Calculated properties

Task: estimate the r2SCAN+rVV10 result for a neutral O interstitial in Hf3SnSe8 in P2/m (24-atom cell, from the pure elements) (remark: doubtful: it includes the strain energy of another functional's geometry).
Answer: defect formation energy -1.77 eV

Q: What does r²SCAN give for Cu2Zr3Y in P4mm?
A: The elastic constant C33 is 137.9 GPa, the elastic constant C44 is 49.28 GPa, the Poisson's ratio (Hill average) is 0.312, the longitudinal speed of sound in a polycrystal is 4.714 km/s, the transverse speed of sound in a polycrystal is 2.466 km/s and the elastic Debye temperature is 300.3 K.

Task: estimate the GGA-PBEsol result for Sr_Ca in NiCaAsN in P4/nmm (1-in-8 replacement).
Answer: substitution energy 0.21 eV

Q: What does GGA-PBEsol give for GaZn2Rh in P63/mmc?
A: The density of states within about 0.2 eV of the Fermi level is 0.455 states/eV per atom, the shear modulus (Hill average) is 44.09 GPa, the Young's modulus (Hill average) is 119.1 GPa, the elastic constant C11 is 218.0 GPa, the elastic constant C12 is 121.5 GPa and the elastic constant C13 is 88.20 GPa.

Q: What does r²SCAN give for the (11-20) facet of CrMo2VN4 in P3m1 (6.9 Å thick film)?
A: The mean distance to the nearest neighbour is 1.986 Å, the distance between the film's outermost nuclei is 5.632 Å and the shortest distance between two atoms is 1.871 Å.

Q: What does GGA-PBEsol give for Er substituting for Y in Y2BiO2 in I4/mmm (1 in 10)?
A: The spin polarisation near the Fermi level is -63.74 %, the net spin moment of the cell is 2.672 μB and the largest spin moment on one atom is 2.605 μB.

Task: estimate the r²SCAN result for the (100) facet of In2Pd in Fddd (8.2 Å thick film).
Answer: density of states within about 0.2 eV of the Fermi level 0.376 states/eV per atom

Q: What does r2SCAN+rVV10 give for Hf_Mn in Heusler GaMnCo2 (12.5% Hf-doped)?
A: The density of states within about 0.4 eV of the Fermi level is 0.715 states/eV per atom, the spin polarisation near the Fermi level is 14.05 %, the net spin moment of the cell is 31.48 μB and the largest spin moment on one atom is 3.067 μB.